DFT results

Calculations on MoWCu2Rh2 (Imm2) with HSE06 yield an average DOS within approximately ±0.2 eV of the Fermi level of 0.711 states/eV per atom.